DFT results

MgAg in Pm-3m, (110) surface, 11.4 Å film by DFT (PBE) (remark: doubtful: it includes the strain energy of another functional's geometry) -> surface energy 0.8 J/m2
OsSbSe in P21/c, (100) surface, 11.7 Å film by DFT (LDA) (remark: doubtful: it includes the strain energy of another functional's geometry) -> surface energy 1.4 J/m2
TiO2(B) in C2/m, (110) surface, 7.1 Å film by PET-MAD-S 1.6 (machine-learned potential) -> surface energy 0.7 J/m2; vs measured: TiO2 (rutile, P42/mnm): mean surface energy = 2.2 J/m² (surface enthalpy)
thortveitite-type Cd2As2O7, (110) face, 10.9 Å film by r²SCAN+rVV10 (remark: doubtful: it includes the strain energy of another functional's geometry) -> surface energy 0.7 J/m2
L11 CuNi in R-3m, rhombohedral, (10-10) face, 5.0 Å film by AM05 (remark: doubtful: it includes the strain energy of another functional's geometry) -> surface energy 2.7 J/m2
Ti2BC in P2_1/m, monoclinic, (100) face, 8.7 Å film by DFT (r2SCAN) -> surface energy 1.7 J/m2
hcp Rh, (0001) face, 6.5 Å film by DFT (PBEsol) -> surface energy 2.4 J/m2
Ru, (0001) face, 12.7 Å film by DFT (PBEsol) -> surface energy 3.0 J/m2
CdSnTe2 in R-3m, rhombohedral, (11-20) face, 8.7 Å film by DFT (PBEsol) -> surface energy 0.3 J/m2
Tl3Pb in P63/mmc, (0001) surface, 5.6 Å film by PET-OMAD-S (machine-learned potential) -> surface energy 0.3 J/m2
MoWTa in Fmm2, orthorhombic, (110) face, 5.3 Å film by RPBE (remark: doubtful: it includes the strain energy of another functional's geometry) -> surface energy 3.1 J/m2
Ga3Li in Pm-3m, cubic, (111) face, 7.0 Å film by vdW-DF-cx (remark: doubtful: it includes the strain energy of another functional's geometry) -> surface energy 0.7 J/m2
CrAgS2 in R3m, rhombohedral, (11-20) face, 3.5 Å film by SevenNet-0 (machine-learned potential) -> surface energy 0.3 J/m2
CdLiO2 in R-3m, rhombohedral, (11-20) face, 8.0 Å film by MACE-MPA-0 (machine-learned potential) -> surface energy 0.8 J/m2
GaInPt in F-43m, cubic, (110) face, 10.9 Å film by revPBE (remark: doubtful: it includes the strain energy of another functional's geometry) -> surface energy 0.8 J/m2
fcc Cd, (001) face, 13.5 Å film by revPBE+D3(BJ) -> surface energy 1.0 J/m2; vs measured: Cd (phase not stated): mean surface energy = 0.67 J/m² (573 K)
Al2NiTa in I-4m2, tetragonal, (100) face, 3.7 Å film by EAM (force field) -> surface energy 1.3 J/m2
Al2PAs in R3m, (11-20) surface, 11.8 Å film by DFT (r2SCAN) (remark: doubtful: it includes the strain energy of another functional's geometry) -> surface energy 0.9 J/m2
GeSiO4 in P2_1/c, monoclinic, (001) face, 4.7 Å film by PBEsol+D3(BJ) (remark: doubtful: it includes the strain energy of another functional's geometry) -> surface energy 1.4 J/m2
CuAlTe2 in I-42d, (110) surface, 6.4 Å film by CHGNet 0.3.0 (machine-learned potential) -> surface energy 0.2 J/m2
AuCo in P4/mmm, tetragonal, (110) face, 7.8 Å film by EAM (force field) -> surface energy 1.4 J/m2
Zr2CN in R-3m, rhombohedral, (10-10) face, 5.6 Å film by DFT (LDA) (remark: doubtful: it includes the strain energy of another functional's geometry) -> surface energy 3.6 J/m2
AlFe2B2 in Cmmm, orthorhombic, (100) face, 7.2 Å film by DFT (PBEsol) -> surface energy 3.3 J/m2
Bi2Sb2Se3Te3 in Cm, monoclinic, (010) face, 4.2 Å film by DFT (PBEsol) (remark: doubtful: it includes the strain energy of another functional's geometry) -> surface energy 0.3 J/m2
MnFeNi in P3m1, (11-20) surface, 6.1 Å film by MACE-MPA-0 (machine-learned potential) -> surface energy 2.5 J/m2
Ruddlesden-Popper Ba2PbO4 in I4/mmm, (001) surface, 20.1 Å film by DFT (PBE) -> surface energy 0.5 J/m2
TiNbO4 in I-4m2, tetragonal, (100) face, 5.9 Å film by revPBE (remark: doubtful: it includes the strain energy of another functional's geometry) -> surface energy 0.6 J/m2
SrAu2As2 in P4/nmm, (100) surface, 9.0 Å film by DFT (PBEsol) -> surface energy 0.7 J/m2
Cu3Co2 in Immm, orthorhombic, (001) face, 6.1 Å film by DFT (PBE) (remark: doubtful: it includes the strain energy of another functional's geometry) -> surface energy 1.5 J/m2
Mo3TiN2 in Imm2, orthorhombic, (100) face, 8.5 Å film by SevenNet-0 (machine-learned potential) -> surface energy 1.7 J/m2
Sn2AuNi in P-3m1, trigonal, (10-10) face, 10.9 Å film by DFT (r2SCAN) (remark: doubtful: it includes the strain energy of another functional's geometry) -> surface energy 0.9 J/m2
Pd2GeSi in Pmn2_1, orthorhombic, (100) face, 3.4 Å film by DFT (PBE) -> surface energy 1.0 J/m2